{"formula": "gaseous CuClBr⁺", "case": "singlet, rearranged, cation of: bromochlorocopper", "xc": "ωB97X-D3(BJ)", "harmonic wavenumber (mode 1 of 3 in ascending order) [cm-1]": 33, "harmonic wavenumber (mode 2 of 3 in ascending order) [cm-1]": 266, "harmonic wavenumber (mode 3 of 3 in ascending order) [cm-1]": 443}
{"formula": "gaseous GaMe2(vinyl)", "case": "name: dimethyl(vinyl)gallium", "xc": "ωB97M-V without VV10//ωB97X-D3(BJ)", "dipole moment [D]": 0.02}
{"formula": "gaseous MnCl", "case": "name: manganese monochloride", "xc": "ωB97M-V//ωB97X-D3(BJ)", "change in the cation's energy on relaxing from the neutral's geometry [eV]": -0.15, "change in the anion's energy on relaxing from the neutral's geometry [eV]": -0.06}
{"formula": "monoclinic hafnium oxide", "sg": "P2_1/c, #14", "case": "C at an interstitial site, charge -1, spin 1/2, about C1 symmetry, nucleus: O with 4 Hf at 2.15 to 2.27 Å, 2.68 Å from the atom with the most spin", "xc": "HSE06", "remark": "this charge is never the stable one", "isotropic ¹⁷O hyperfine coupling a [MHz]": -27.3, "axial ¹⁷O hyperfine coupling b (A∥ = a + 2b) [MHz]": -6.88, "quadrupole coupling eQVzz/h of ¹⁷O [MHz]": 0.85, "field-gradient asymmetry η": 0.85, "net spin on the atom (in its Voronoi cell) [electrons]": 0.049, "net s spin on the atom (in its PAW sphere) [electrons]": 0.003}
{"formula": "amorphous InGaZnO4 with 6.9 OH/nm²", "case": "reaction [C4H9S]* + Ru(EtCp)2 → EtCp* + [C4H9S]Ru(EtCp) (Ru(EtCp)2 = bis(ethylcyclopentadienyl)ruthenium) at a full inhibitor layer of butanethiol (bound by BuSH + OH* → C4H9S* + H2O; 5.2 per nm²), less one molecule per cell,, 1.16 nm² supercell, gas pressure 10 Pa", "xc": "transition-state theory on optB88-vdW//r2SCAN+rVV10", "remark": "not checked against measurements; a lower path may exist; from a constrained structure, not a true saddle; one patch of a glass that a learned potential made; the final products' energy is unknown; the slab has a lower form; with estimated vibrations", "log10 of the net rate per site in s⁻¹, ignoring competing reactions (150 °C)": -43.0, "log10 of the net rate per site in s⁻¹, ignoring competing reactions (250 °C)": -35.1, "log10 of the net rate per site in s⁻¹, ignoring competing reactions (350 °C)": -29.7}
{"formula": "gaseous Ni(CO)2(PH3)⁺", "case": "doublet, cation of: dicarbonyl(phosphine)nickel", "xc": "ωB97X-D3(BJ)", "highest Hirshfeld spin population on one carbonyl ligand": 0.03, "Hirshfeld spin population on the phosphine ligand": 0.04}
{"formula": "reaction RuH2(PF3)4(g) + 1/2 [AlCl3]2(g) + 1/2 H2(g) → RuAl(s) + 4 PF3(g) + 3 HCl(g)", "xc": "ωB97M(2) with measured sublimation enthalpies and rev-vdW-DF2's formation energy of the solid", "remark": "the same calculation in ωB97M-V missed its lab check", "reaction enthalpy at 298 K [eV]": 5.09}
{"formula": "the aqueous cleavage of the Ga-As bond of Ga(OH)2(H2O)-AsH2 (a cluster model of GaAs) by water", "case": "1 further explicit water, in pure water, hydrolysis", "xc": "LC-ωPBE-D3(BJ)/SMD//B3LYP-D4", "remark": "this method missed its lab check; the metal has fewer neighbors than in many solids, so may react far more easily than its film; the metal may hold too few waters; ωB97M-V's barriers on metals are below measured ones", "Gibbs energy barrier at 25 °C (largest rise from the reactants or any minimum reached first) [kJ/mol]": 68.0, "log10 of the Eyring rate per bond in s⁻¹ (25 °C, in pure water)": 0.9}
{"formula": "aluminum antimonide (AlSb)", "sg": "F-43m, #216", "case": "intrinsic SF on (111), 3% compressive strain normal to the plane, including the work done against the constant normal stress, periodic repeat of 48 Å", "xc": "TASK on r2SCAN geometries", "remark": "not checked against measurements; a shift away from the gap comes only from the repetition", "calculated band gap narrowing [eV]": -0.015, "valence band edge relative to the perfect crystal's [eV]": -0.006, "conduction band edge relative to the perfect crystal's [eV]": 0.009}
{"formula": "gas-phase reaction SiH2I2 → SiI2 + H2", "xc": "RPBE//PBE0-D3(BJ)", "remark": "the same calculation in ωB97M-V missed its lab check on main-group barriers", "activation enthalpy at 298 K (one step) [kJ/mol]": 230.5}
{"formula": "bare Co(0001)", "case": "C atom (in C5O5W; bonded to O and W, and to 2 Co of the surface) of reacted W(CO)6 (split into C5O5W (on Co) and CO (on Co)), coverage 1.19 per nm²", "xc": "PBEsol ΔSCF on r2SCAN+rVV10 geometries", "remark": "its lab check passed, but had no case like this; other products may be lower", "core-level C 1s binding energy (from the Fermi level, calibrated to one measured line) [eV]": 285.62}
{"formula": "bare W(110)", "case": "reaction Mo(CO)6 → Mo(CO)5* + CO* at a full inhibitor layer of 2,2,6,6-tetramethyl-3,5-heptanedione (enol) (bound by Hthd → C11H19O2* + ½ H2; 1.3 per nm²), 1.48 nm² cell, gas at 10 Pa", "xc": "transition-state theory on rev-vdW-DF2//r2SCAN+rVV10", "remark": "not checked against measurements; from a constrained structure, not a true saddle; its electronic state is in doubt; the rate leaves out the wait in a deeper state, so may be far too fast; the top may be a constrained point on the way into the layer; with estimated vibrations", "Arrhenius activation energy of the reaction from the adsorbed state (250 °C) [eV]": 1.26, "log10 of the rate constant of the reaction from the adsorbed state in s⁻¹ (250 °C)": -1.8}
{"formula": "first transition state in the aqueous cleavage of the Si-Si bond of SiH2-Si on an edge of a ten-atom cage cut from silicon and capped with H, as on a (100) face (a cluster model of silicon) by HF2⁻", "case": "3 further explicit waters, etchant at 1 mol/L, associative path; at this point: Si-F forms and 2 H transfers", "xc": "ωB97M-V/SMD//B3LYP-D4", "Si-Si Wiberg bond order (bond to the leaving group)": 0.97, "intrinsic atomic orbital charge on the central Si [e]": 0.43, "intrinsic atomic orbital charge on the leaving Si [e]": 0.03, "Si-F Wiberg bond order (forming bond)": 0.17}
{"formula": "α-cristobalite SiO2(101) with 4.9 single silanols per nm²", "case": "band of the O-H stretch of OH bonded to Hf and Si (one mode per cell) at the reacting site before the step Hf-O-H* + ZrCl4 → Hf-O-ZrCl3* + HCl (earlier: HfCl4 binds at O-H and loses Cl as HCl, then H2O replaces the grafted group's Cl with OH, releasing HCl (three times)), 1.6 nm² cell", "xc": "rev-vdW-DF2", "mean length of the stretching bonds [Å]": 0.979}
{"formula": "short-circuited Ru(0001)/Pca2_1-Hf0.5Zr0.5O2(111)/Ru(0001) heterostructure", "case": "6 cation planes thick, ordered alloy, hcp Ru strained to fit the film, abrupt single-domain model, polarization counted from cubic fluorite, with 1/2 O removed and 1/2 F added for each outermost cation at its top interface, polarized away from the top interface", "xc": "RPBE on r2SCAN+rVV10 geometries", "remark": "not checked against measurements", "shift of the top interface's electron barrier from the stoichiometric interface's [eV]": -0.21}
{"formula": "amorphous Si2N2O with 1.7 NH2, 3.4 OH and 3.4 NH per nm²", "case": "recoil ejection of NH2 from the surface, kick along the outward normal to the group NH2 as a whole, which has 1 N-Si bond to the surface and whose N lies 0.66 Å below the highest atom, 1.18 nm² cell at 0 K, one trajectory after a recoil of 5.7 eV", "xc": "r2SCAN molecular dynamics", "remark": "a learned potential made the glass", "gain in potential energy (at 6.81 fs) [eV]": 1.74, "gain in potential energy (at 15.41 fs) [eV]": 3.41, "gain in potential energy (at 28.91 fs) [eV]": 4.57, "gain in potential energy (at 49.91 fs) [eV]": 4.96}
{"formula": "diamond (carbon)", "case": "substitutional Cu impurity, neutral defect with 3 unpaired electrons, concentration 1 × 10²⁰ cm⁻³", "xc": "r2SCAN + T-matrix and Boltzmann transport", "remark": "this method missed its lab check; leaves out scattering by the defect's spin or reorientation", "lattice thermal conductivity at 300 K (with only the defect's mass change) [W/(m K)]": 637, "lattice thermal conductivity at 300 K (with only the defect's force-constant change) [W/(m K)]": 881}
{"formula": "isolated slab of 10 cation layers cleaved from bulk rutile TiO2 (P42/mnm) along the (001) plane", "case": "2 by 2 cell, each surface having taken up 12 H2O for every 84 Å²", "xc": "r2SCAN+rVV10", "remark": "not checked against measurements; some molecules are loosely bound and turn easily; sensitive to the arrangement of H", "mean bond length of O bound to 2 cations (at the face with the lower vacuum level) [Å]": 1.85, "mean Bader charge of O bound to 2 cations (at the face with the lower vacuum level) [e]": -1.13, "mean bond length of OH bound to 1 cation (at the face with the lower vacuum level) [Å]": 1.91, "mean Bader charge of OH bound to 1 cation (at the face with the lower vacuum level) [e]": -0.61, "mean bond length of OH bound to 2 cations (at the face with the lower vacuum level) [Å]": 1.99, "mean Bader charge of OH bound to 2 cations (at the face with the lower vacuum level) [e]": -0.62}
{"formula": "In-Ga-Zn oxide (amorphous, 1:3:6 metal atomic ratio)", "case": "Ga atom (neighbours O at 1.83, 1.84 and 1.92 Å; nearest metal Ga at 2.95 Å; 1.56 Å from the defect) with the most spin in its sphere at an O vacancy (charge +1; the missing O was bonded to 2 Ga and 1 Zn; nearest metals Ga at 1.5 Å, Ga at 1.6 Å, Zn at 3.0 Å, Zn at 3.1 Å and Zn at 3.5 Å)", "xc": "HSE06 on r2SCAN geometries", "remark": "not checked against measurements; a learned potential made the glass; this method's Ga and In couplings were 30 to 70% too small in two measured radicals; the isotropic part lacks core polarization; this form is never the stable one in HSE06", "isotropic ⁶⁹Ga hyperfine coupling [MHz]": 1537, "principal ⁶⁹Ga hyperfine value (smallest in size) [MHz]": 1477, "principal ⁶⁹Ga hyperfine value (middle in size) [MHz]": 1478, "principal ⁶⁹Ga hyperfine value (largest in size) [MHz]": 1655}
{"formula": "rhombohedral LaAlO3", "sg": "R-3c", "case": "vacancy of La next to a vacancy of O, in its lowest form at each charge", "xc": "HSEsol", "remark": "rough, as the host's stress is far from linear; the supercell may bias an open shell's anisotropy; not checked against measurements", "lowest principal value of the elastic dipole (positive if it expands the crystal) (charge 0) [eV]": -4.2, "middle principal value of the elastic dipole (positive if it expands the crystal) (charge 0) [eV]": -0.2, "highest principal value of the elastic dipole (positive if it expands the crystal) (charge 0) [eV]": 2.2}
{"formula": "EtOH adsorbed on Si(100)-(2×1), with one OH and one H on each dimer, and every OH on the same side of the row", "case": "molecular adsorbate, areal density 0.85 nm⁻²", "xc": "r2SCAN+rVV10", "shortest hydrogen bond (O-H···O, from the surface's H to the acceptor) [Å]": 1.64, "largest change in O-H bond length on adsorption [Å]": 0.016}
{"formula": "cubic yttrium oxide", "case": "Sn substitutional on Y, lattice site of multiplicity 8 and Wyckoff letter a, bonded to 6 O, bond lengths averaging 2.28 Å", "xc": "DD-RSH-CAM", "distance from the Sn atom to its nearest neighbour, O (charge +1) [Å]": 2.10, "displacement of the Sn atom from the lattice site (charge +1) [Å]": 0.00, "distance from the Sn atom to its nearest neighbour, O (charge -1) [Å]": 2.44, "displacement of the Sn atom from the lattice site (charge -1) [Å]": 0.02, "distance from the Sn atom to its nearest neighbour, O (charge -2) [Å]": 2.39, "displacement of the Sn atom from the lattice site (charge -2) [Å]": 0.48}
{"formula": "the gas-phase reaction SnH3(NEt2) → SnH2(NEt2) + H", "xc": "a collision-limit estimate on ωB97M(2)//PBE0-D3(BJ)", "remark": "not checked against measurements", "log10 of an upper bound on the high-pressure rate constant in s⁻¹ (200 °C)": -16.6, "log10 of an upper bound on the high-pressure rate constant in s⁻¹ (300 °C)": -10.7, "log10 of an upper bound on the high-pressure rate constant in s⁻¹ (400 °C)": -6.7}
{"formula": "aluminum nitride (AlN)", "sg": "P6_3mc, #186", "case": "glide on (0001) with slip vector 1/3[1-100], glide-set plane, n-type with a carrier density of 2×10²⁰ cm^-3", "xc": "LDA on r2SCAN geometries", "remark": "not checked against measurements", "unstable stacking fault energy (relaxed only along the normal) [mJ/m²]": 2442, "fault energy after the whole slip (relaxed only along the normal) [mJ/m²]": 148}